{"formula": "bare W(110)", "case": "surface W atom (bonded to 10 W, and to 5 C of the adsorbate; 0.3 Å above the adsorbate-free surface's top heavy atom) beside the adsorbed product of the step C5H5* → C5H4* + H* (earlier: Cp is adsorbed alone), coverage 0.88 per nm²", "xc": "r2SCAN on r2SCAN+rVV10 geometries", "remark": "the product may have lower forms", "Q_Bader of W (ground state) [e]": 0.44, "net Bader charge of the core-ionized tungsten atom, core-hole charge included [e]": -0.10}
{"formula": "hydroxylated α-Al2O3(0001), with 15.3 bridging OH per nm²", "case": "W atom (in Cl3W; bonded to 3 Cl, and to 3 O of the surface) of the adsorbed product of the step O-H* + O-WCl4* → (O)2WCl3* + HCl (earlier: WCl5 binds at O-H and loses Cl as HCl), coverage 0.73 per nm²", "xc": "r2SCAN on r2SCAN+rVV10 geometries", "remark": "the product may have lower forms", "Q_Bader of W (ground state) [e]": 2.54, "W local magnetic moment (spin part, ground state) [μB]": 0.82}
{"formula": "niobium disilicide (NbSi₂)", "sg": "P6₂22", "case": "point defect W_{Nb}", "xc": "r2SCAN", "W Bader charge [e]": 0.20, "atomic magnetic moment of tungsten [μB]": 0, "V_rel [Å³]": -4.0, "nearest W–Si separation [angstrom]": 2.59, "nearest W–Nb separation [angstrom]": 3.25}
{"formula": "additional W atom in phosphosilicate glass (PSG) containing one P atom for every eight Si atoms", "case": "charge q = 0, average of all cells", "xc": "r2SCAN", "remark": "the glass is a bond-switching model", "Q_Bader(W) at the initial minimum of the migration path [e]": 2.44, "total spin moment at the initial state (IS) of the hop [μB]": 0.0, "nearest-neighbor distance of W in the initial state of migration [angstrom]": 1.70, "host strain energy at the start of the migration path [eV]": 15.20}
{"formula": "extra W atom in OSG (SiCOH) in which one quarter of the bridges are CH₂", "case": "charge q = +1, average of all cells", "xc": "r2SCAN", "remark": "the glass is a bond-switching model", "Q_Bader(W) at the initial minimum of the migration path [e]": 1.77, "total spin moment at the initial state (IS) of the hop [μB]": 1.7, "nearest-neighbor distance of W in the initial state of migration [angstrom]": 1.69, "host strain energy at the start of the migration path [eV]": 8.21}